DFT results

## ScHf2Zr4Ti in P4/mmm
r2SCAN results
ω_p: 4.09 eV
Fermi velocity v_F (rms): 3.07 ×10⁵ m/s
bulk resistivity × electron mean free path: 9.76 ×10⁻¹⁶ Ω m²
smallest principal plasma frequency: 4.08 eV
max. plasma freq.: 4.09 eV
product of bulk resistivity and mean free path (ρ_0λ) along the optimal axis: 9.21 ×10⁻¹⁶ Ω m²

## BaAgAu3 in Cmcm
r2SCAN results
ω_p: 3.26 eV
Fermi velocity v_F (rms): 8.06 ×10⁵ m/s
bulk resistivity × electron mean free path: 39.2 ×10⁻¹⁶ Ω m²
smallest principal plasma frequency: 1.88 eV
max. plasma freq.: 3.82 eV
product of bulk resistivity and mean free path (ρ_0λ) along the optimal axis: 29.2 ×10⁻¹⁶ Ω m²

## Mn2Pt4Zn3 in C2/m
r2SCAN results
ω_p: 3.46 eV
Fermi velocity v_F (rms): 4.81 ×10⁵ m/s
bulk resistivity × electron mean free path: 21.1 ×10⁻¹⁶ Ω m²
smallest principal plasma frequency: 2.68 eV
max. plasma freq.: 4.11 eV
product of bulk resistivity and mean free path (ρ_0λ) along the optimal axis: 14.6 ×10⁻¹⁶ Ω m²

## Mg2RhAg in Fm-3m
r2SCAN results
ω_p: 6.62 eV
Fermi velocity v_F (rms): 8.61 ×10⁵ m/s
bulk resistivity × electron mean free path: 10.1 ×10⁻¹⁶ Ω m²

## Sr8Ag3Au2 in Cmmm
r2SCAN results
ω_p: 2.58 eV
Fermi velocity v_F (rms): 3.28 ×10⁵ m/s
bulk resistivity × electron mean free path: 27.2 ×10⁻¹⁶ Ω m²
smallest principal plasma frequency: 2.02 eV
max. plasma freq.: 3.11 eV
product of bulk resistivity and mean free path (ρ_0λ) along the optimal axis: 19.1 ×10⁻¹⁶ Ω m²

## LaPd2Zn2 in C2/m
r2SCAN results
ω_p: 4.67 eV
Fermi velocity v_F (rms): 5.60 ×10⁵ m/s
bulk resistivity × electron mean free path: 13.7 ×10⁻¹⁶ Ω m²
smallest principal plasma frequency: 3.77 eV
max. plasma freq.: 5.25 eV
product of bulk resistivity and mean free path (ρ_0λ) along the optimal axis: 11.6 ×10⁻¹⁶ Ω m²

## AgZn6Al5 in C2/m
r2SCAN results
ω_p: 8.32 eV
Fermi velocity v_F (rms): 12.2 ×10⁵ m/s
bulk resistivity × electron mean free path: 9.16 ×10⁻¹⁶ Ω m²
smallest principal plasma frequency: 8.02 eV
max. plasma freq.: 8.86 eV
product of bulk resistivity and mean free path (ρ_0λ) along the optimal axis: 8.44 ×10⁻¹⁶ Ω m²

## Ca3Ag4Sn4 in Immm
r2SCAN results
ω_p: 4.52 eV
Fermi velocity v_F (rms): 8.67 ×10⁵ m/s
bulk resistivity × electron mean free path: 22.2 ×10⁻¹⁶ Ω m²
smallest principal plasma frequency: 1.92 eV
max. plasma freq.: 6.61 eV
product of bulk resistivity and mean free path (ρ_0λ) along the optimal axis: 11.4 ×10⁻¹⁶ Ω m²

## Sc3CBi in Pm-3m
r2SCAN results
ω_p: 4.16 eV
Fermi velocity v_F (rms): 4.44 ×10⁵ m/s
bulk resistivity × electron mean free path: 13.0 ×10⁻¹⁶ Ω m²

## RhPdB in Fdd2
r2SCAN results
ω_p: 3.62 eV
Fermi velocity v_F (rms): 3.89 ×10⁵ m/s
bulk resistivity × electron mean free path: 15.7 ×10⁻¹⁶ Ω m²
smallest principal plasma frequency: 3.16 eV
max. plasma freq.: 4.10 eV
product of bulk resistivity and mean free path (ρ_0λ) along the optimal axis: 12.6 ×10⁻¹⁶ Ω m²

## Ti4CrRh3 in P4/mmm
r2SCAN results
ω_p: 4.05 eV
Fermi velocity v_F (rms): 3.40 ×10⁵ m/s
bulk resistivity × electron mean free path: 10.7 ×10⁻¹⁶ Ω m²
smallest principal plasma frequency: 2.60 eV
max. plasma freq.: 4.61 eV
product of bulk resistivity and mean free path (ρ_0λ) along the optimal axis: 8.40 ×10⁻¹⁶ Ω m²

## SrMg4Au in Pmma
r2SCAN results
ω_p: 4.27 eV
Fermi velocity v_F (rms): 6.41 ×10⁵ m/s
bulk resistivity × electron mean free path: 18.5 ×10⁻¹⁶ Ω m²
smallest principal plasma frequency: 2.94 eV
max. plasma freq.: 5.09 eV
product of bulk resistivity and mean free path (ρ_0λ) along the optimal axis: 13.5 ×10⁻¹⁶ Ω m²

## Mg2TiAl5 in I4/mmm
r2SCAN results
ω_p: 4.54 eV
Fermi velocity v_F (rms): 6.00 ×10⁵ m/s
bulk resistivity × electron mean free path: 15.3 ×10⁻¹⁶ Ω m²
smallest principal plasma frequency: 4.16 eV
max. plasma freq.: 4.72 eV
product of bulk resistivity and mean free path (ρ_0λ) along the optimal axis: 14.6 ×10⁻¹⁶ Ω m²

## MgZn6Ga in Pmm2
r2SCAN results
ω_p: 7.51 eV
Fermi velocity v_F (rms): 11.8 ×10⁵ m/s
bulk resistivity × electron mean free path: 10.9 ×10⁻¹⁶ Ω m²
smallest principal plasma frequency: 6.70 eV
max. plasma freq.: 8.22 eV
product of bulk resistivity and mean free path (ρ_0λ) along the optimal axis: 9.40 ×10⁻¹⁶ Ω m²

## NiPd6Pt in P4/mmm
r2SCAN results
ω_p: 5.44 eV
Fermi velocity v_F (rms): 3.61 ×10⁵ m/s
bulk resistivity × electron mean free path: 7.92 ×10⁻¹⁶ Ω m²
smallest principal plasma frequency: 4.93 eV
max. plasma freq.: 5.67 eV
product of bulk resistivity and mean free path (ρ_0λ) along the optimal axis: 7.34 ×10⁻¹⁶ Ω m²

## NbCoRuGa in F-43m
r2SCAN results
ω_p: 2.81 eV
Fermi velocity v_F (rms): 3.46 ×10⁵ m/s
bulk resistivity × electron mean free path: 22.3 ×10⁻¹⁶ Ω m²